{"compound": "LaNbSi3", "space_group": "P63/mmc, #194", "method": "anisotropic Eliashberg theory in PBEsol", "superconducting critical temperature Tc (anisotropic Migdal–Eliashberg) [K]": 3.8}
{"compound": "MoO6Sr4", "space_group": "R-3c, #167", "method": "r2SCAN", "compression modulus [GPa]": 103}
{"compound": "Ga3O7P", "space_group": "R3m, #160", "method": "r2SCANh", "high-frequency relative permittivity": 3.10, "lowest Γ-point optical vibrational wavenumber [cm⁻¹]": 70, "wavenumber of the highest vibrational mode at the Brillouin zone center with TO–LO splitting [cm⁻¹]": 1228}
{"compound": "Gd5Ni2Sb", "space_group": "I4/mcm", "method": "r2SCAN+rVV10", "compression modulus [GPa]": 60}